DFT results

We ran PBEsol on Cd3ZnS4 (P-43m) (+1% biaxial strain in the (001) plane, other dimensions held) and found that its strain energy is 1.957 meV/atom and its mean in-plane stress σ∥ (positive = tensile) is 1.327 GPa.
When AsGa2In2P3 (R3m, rhombohedral) (-1.5% uniaxial strain along [0001]) is calculated with GFN1-xTB (tight binding), the strain energy is 1.799 meV/atom and the σ_uniaxial (tensile > 0) is -1.573 GPa.
We ran LDA on GeSiSn2 (C2/m, monoclinic) (+4.5% biaxial strain in the (100) plane) and found that its strain energy is 40.94 meV/atom and its mean in-plane stress σ∥ (positive = tensile) is 5.124 GPa.
We ran GFN1-xTB (tight binding) on hexagonal boron nitride (-4.5% biaxial strain in the (0001) plane, other dimensions held) and found that its strain energy is 144.9 meV/atom and its mean in-plane stress σ∥ (positive = tensile) is -63.34 GPa.
We ran SevenNet-0 (machine-learned potential) on C6Si5Sn (C2, monoclinic) (+0.8% biaxial strain in the (100) plane) and found that its strain energy is 1.933 meV/atom and its mean in-plane stress σ∥ (positive = tensile) is 3.396 GPa.
We ran PET-OMat-S (machine-learned potential) on Co4NiPd3 (Amm2, orthorhombic) (-2% biaxial strain in the (001) plane) and found that its strain energy is 9.515 meV/atom and its mean in-plane stress σ∥ (positive = tensile) is -5.987 GPa.
We ran EAM (force field) on body-centered cubic tungsten (+0.75% biaxial strain in the (110) plane) and found that its strain energy is 2.988 meV/atom and its mean in-plane stress σ∥ (positive = tensile) is 4.093 GPa.
When an atomically thin sheet of cobalt chloride (CoCl2) (+2% uniaxial strain in its plane, at right angles to a shortest lattice vector) is calculated with MACE-MPA-0 (machine-learned potential), the strain energy is 1.709 meV/atom and the uniaxial stress (tension positive) is 0.753 N/m.
When AsIn3N2 (Imm2, orthorhombic) (-2% biaxial strain in the (001) plane) is calculated with SevenNet-l3i5 (machine-learned potential), the strain energy is 4.112 meV/atom and the mean in-plane stress σ∥ (positive = tensile) is -1.703 GPa.
When Ba2O6SnTi (Fm-3m, cubic) (+2.25% biaxial strain in the (110) plane) is calculated with PET-OMAD-S (machine-learned potential), the strain energy is 13.01 meV/atom and the mean in-plane stress σ∥ (positive = tensile) is 6.696 GPa.
When an atomically thin sheet of aluminum chloride (AlCl3) (+1% biaxial strain in its plane) is calculated with PET-MAD-S 1.6+D3(BJ) (machine-learned potential), the strain energy is 1.404 meV/atom and the average in-plane stress (tensile positive) is 0.577 N/m.
We ran PBEsol on tantalum pentoxide (Ta2O5) (Pmmn, orthorhombic) (+0.75% biaxial strain in the (001) plane) and found that its strain energy is 2.454 meV/atom and its mean in-plane stress σ∥ (positive = tensile) is 3.865 GPa.
When O6Si2Ti (C222, orthorhombic) (-2% biaxial strain in the (001) plane) is calculated with PET-OMAD-S (machine-learned potential), the strain energy is 3.988 meV/atom and the mean in-plane stress σ∥ (positive = tensile) is -1.978 GPa.
When zhangpeishanite (BaClF) (+1.6% biaxial strain in the (001) plane) is calculated with PBE+D3(BJ), the strain energy is 2.220 meV/atom and the mean in-plane stress σ∥ (positive = tensile) is 0.873 GPa.
When MgO5Zn4 (I-4, tetragonal) (+1% biaxial strain in the (001) plane) is calculated with rigid-ion Morse (force field), the strain energy is 0.521 meV/atom and the mean in-plane stress σ∥ (positive = tensile) is 0.689 GPa.
When PbSi4C7 (P-6) (-1.5% uniaxial strain along [1-100]) is calculated with PBE+D3(BJ), the strain energy is 4.556 meV/atom and the σ_uniaxial (tensile > 0) is -7.185 GPa.
When Al3As4Ga (Amm2, orthorhombic) (-1.2% biaxial strain in the (100) plane) is calculated with PET-MAD-S 1.6 (machine-learned potential), the strain energy is 2.998 meV/atom and the mean in-plane stress σ∥ (positive = tensile) is -1.762 GPa.
When MgZnO2 (P3m1) (+0.5% biaxial strain in the (0001) plane) is calculated with PET-OMat-S (machine-learned potential), the strain energy is 0.391 meV/atom and the mean in-plane stress σ∥ (positive = tensile) is 1.001 GPa.
We ran PBE on FHfN (P-1, triclinic) (+2% biaxial strain in the (001) plane) and found that its strain energy is 5.830 meV/atom and its mean in-plane stress σ∥ (positive = tensile) is 3.538 GPa.
We ran PET-MAD-S 1.6+D3(BJ) (machine-learned potential) on S7SeZn8 (Pm, monoclinic) (+1.5% uniaxial strain along [010]) and found that its strain energy is 1.113 meV/atom and its σ_uniaxial (tensile > 0) is 1.263 GPa.
We ran MACE-MPA-0 (machine-learned potential) on AgCuNi4Sn2 (R-3m, rhombohedral) (-0.75% biaxial strain in the (10-10) plane) and found that its strain energy is 0.594 meV/atom and its mean in-plane stress σ∥ (positive = tensile) is -0.874 GPa.
When CoPd (P3m1, trigonal) (-0.75% uniaxial strain along [1-100]) is calculated with MACE-MPA-0 (machine-learned potential), the strain energy is 0.472 meV/atom and the σ_uniaxial (tensile > 0) is -1.499 GPa.
When CsGaRe2O6 (P4/mmm) (-3% biaxial strain in the (001) plane, other dimensions held) is calculated with PET-OMat-S (machine-learned potential), the strain energy is 33.31 meV/atom and the mean in-plane stress σ∥ (positive = tensile) is -13.89 GPa.
When orthorhombic silver sulfate (-1% biaxial strain in the (100) plane) is calculated with PET-OMAD-S+D3(BJ) (machine-learned potential), the strain energy is 0.706 meV/atom and the mean in-plane stress σ∥ (positive = tensile) is -0.928 GPa.
When BST50 (BaSrTi2O6) (P4/mmm, tetragonal) (+1.5% biaxial strain in the (001) plane, other dimensions held) is calculated with LDA, the strain energy is 7.096 meV/atom and the mean in-plane stress σ∥ (positive = tensile) is 6.524 GPa.
When CaC2-type barium peroxide (-1.6% biaxial strain in the (100) plane) is calculated with PBE, the strain energy is 3.633 meV/atom and the mean in-plane stress σ∥ (positive = tensile) is -2.099 GPa.
When cubic strontium titanate (Pm-3m, cubic) (+1.5% uniaxial strain along [111], other dimensions held) is calculated with rigid-ion Morse (force field), the strain energy is 2.781 meV/atom and the σ_uniaxial (tensile > 0) is 4.860 GPa.
When an atomically thin sheet of Hf3Se4Te4Zr (+3% biaxial strain in its plane) is calculated with PET-OMat-S (machine-learned potential), the strain energy is 15.45 meV/atom and the average in-plane stress (tensile positive) is 1.844 N/m.
When B4CoFe3 (Pm, monoclinic) (+1% uniaxial strain along [001]) is calculated with PET-OMat-S (machine-learned potential), the strain energy is 0.587 meV/atom and the σ_uniaxial (tensile > 0) is 2.439 GPa.
When In5P4As (R3m) (+6.75% shear strain between [0001] and [1-100]) is calculated with PBEsol, the strain energy is 9.656 meV/atom and the σ_shear is 1.727 GPa.
When In2GeSiO7 (Cm) (-1% uniaxial strain along [010]) is calculated with SevenNet-l3i5 (machine-learned potential), the strain energy is 0.442 meV/atom and the σ_uniaxial (tensile > 0) is -1.091 GPa.
When SiGeO4 (I41md) (+2% uniaxial strain along [001], other dimensions held) is calculated with r2SCAN, the strain energy is 6.901 meV/atom and the σ_uniaxial (tensile > 0) is 12.63 GPa.